r2SCAN with HSE06 band edges predicts that Arᵢ in monoclinic boron carbide (B₄C) in Cm (remark: the carriers may be the host's own; a lower state may be missing; the guest may have taken a host atom's site) has a ZPL energy for electron capture by the +2 charge state of 2.03 eV, a dFC (electron capture, initial charge state +2) of 0.31 eV, a mean phonon energy Eph for capture of an electron by the +2 charge state of 65 meV, a lower bound on the Huang–Rhys factor S for electron capture in charge state +2 of 4.8, a classical barrier height Eb for radiationless electron capture at defect charge +2 of 2.34 eV and a free-to-bound emission linewidth at room temperature (electron capture in charge state +2) of 0.36 eV.
r2SCAN+rVV10//rev-vdW-DF2 predicts that the reaction CHNH2* → NH2* + CH* on Al/Cu-terminated θ-CuAl2(101) (remark: not checked against measurements) has a reaction energy with each species adsorbed separately of -0.83 eV.
HSE06 on r2SCAN geometries predicts that an O atom (bonded to 4 Zn; 3.07 Å from the defect) at an O vacancy holding one H (charge -1; as H on metal; the missing O was bonded to 1 Ga and 2 Zn; nearest metals Zn at 1.4 Å, Ga at 1.8 Å, Zn at 2.0 Å, Zn at 3.4 Å and In at 3.6 Å) in non-crystalline In–Ga–Zn oxide with [In]:[Ga]:[Zn] = 1:1:4 (remark: such values missed their lab check; a learned potential made the glass; it may ionize in a larger cell; metals trap two of the electrons, and in HSE06 such forms are almost never as stable as charge +1) has a nuclear quadrupole coupling constant C_Q of ¹⁷O of 2.51 MHz.
DFT (r2SCAN) predicts that the (V_Ga + W_In) complex in monoclinic IGZO (InGaZnO₄) in P2/m (ordered-cation cell, In site, coordination number 6 (O), d_avg = 2.19 Å, M = 0 μB (q = 0), M = 1 μB (q = -1), metastable at q = 0) (remark: the same atoms are lower as another defect; one charge would lose its carrier to a band) has a mass-weighted atomic displacement between the relaxed 0 and -1 charge states of 4.85 amu^½ Å and a largest shift in atomic position between the relaxed 0 and -1 charge states of 0.49 Å.
LC-ωPBE-D3(BJ)/SMD//B3LYP-D4 gives the breaking of the Ti-O bond in a cluster model of TiO₂, Ti(OH)₃-OTi(OH)₃, on reaction with HF₂⁻ in the aqueous phase (2 added explicit waters, c(etchant) = 1 mol/L, via initial addition of the new group to the metal) (remark: this method missed its lab check; includes the metal's uptake of water; the metal may hold too few waters; forms with a further bridge, which can be much lower, were left out) a free energy of the product complex with respect to the isolated reactants at 25 °C of -21.9 kJ/mol.
DFT (r2SCAN) gives Zn on Ga's site next to Zr on Ga's site in beta-Ga2O3 in C2/m (charge 0, on the Ga site with 6 O at 1.94 to 2.07 Å) (remark: such values missed their lab check, which had only other elements) an initial-state Ga 2p core-level shift ΔEB with respect to the perfect crystal for the atom at 2.8 Å from the defect centre of -0.03 eV, an initial-state Ga 2p core-level shift ΔEB with respect to the perfect crystal for the atom at 4.0 Å from the defect centre of -0.15 eV, an initial-state Ga 2p core-level shift ΔEB with respect to the perfect crystal for the atom at 4.5 Å from the defect centre of -0.25 eV and an initial-state Ga 2p core-level shift ΔEB with respect to the perfect crystal for the atom at 4.7 Å from the defect centre of 0.14 eV.
RPBE//rev-vdW-DF2 gives cyclo[C(CH₃)(O)CHCCHCH]* on Rh(100) (remark: the same calculation in rev-vdW-DF2 missed its lab check) a formation energy referenced to gas-phase CH₄, H₂O and H₂ of 8.14 eV.
DFT (r2SCAN) predicts that Ta/N co-substituted polar orthorhombic ZrO₂, Ta at 6.25% of the cation sublattice and N at 3.12% of the anion sublattice (zero pressure, single Zr₃₀Ta₂O₆₂N₂ SQS realization, uniform (no nucleation or domain walls) switching through the tetragonal phase) (remark: the same calculation in r2SCAN+rVV10 missed its lab check; real films switch at far lower fields) has an Ec,int from the path's maximum slope, forward direction of 8.2 MV/cm and an Ec (intrinsic, max. path slope, backward) of 11.2 MV/cm.
RPBE on rescaled r2SCAN geometries predicts that a freestanding (110) thin film (t = 1.91 nm) of cubic OsAl in Pm3̄m (9-atomic-layer film with current flowing along [11̄0] at 300 K) (remark: not checked against measurements) has a ballistic conductance per unit width at E − EF = -0.2 eV of 24.6 G₀/nm, a ballistic conductance per unit width at E − EF = -0.1 eV of 23.8 G₀/nm, a ballistic conductance per unit width at E − EF = +0.1 eV of 21.5 G₀/nm and a ballistic conductance per unit width at E − EF = +0.2 eV of 20.2 G₀/nm.
HSE06 on r2SCAN+rVV10 geometries predicts that planar-constrained hexagonal h-Al₀.₇₅Sc₀.₂₅N with 4.17% of the cations replaced by Mg and 4.17% by Si (cell and ions relaxed to zero stress, single Al₃₂Sc₁₂Si₂Mg₂N₄₈ SQS cell) (remark: not checked against measurements) has an energy referenced to the wurtzite polymorph of 114.2 meV per formula unit.
DFT-PBEsol predicts that the band of the symmetric N-H stretch of NH2 bonded to Si (one mode per cell) at the reacting site after the step N-H* + Hf(NMe2)4 → N-Hf(NMe2)3* + HNMe2 on β-Si₃N₄(101̄0) with NH₂ and NH coverages of 4.5 and 4.5 nm⁻² (1.3 nm² surface cell) (remark: not checked against measurements; the product may have lower forms) has an IIR per cell (E ⊥ surface) of 7.4 km/mol.
RPBE//rev-vdW-DF2 predicts that CH₃CH(CH₃)NCH₂ adsorbed on the Al-terminated NiAl(100) surface (remark: the same calculation in rev-vdW-DF2 missed its lab check on binding energies) has a harmonic Gibbs free energy of adsorption at 10 Pa and 200 °C of -0.27 eV, a harmonic Gibbs free energy of adsorption at 10 Pa and 300 °C of 0.01 eV and a harmonic Gibbs free energy of adsorption at 10 Pa and 400 °C of 0.29 eV.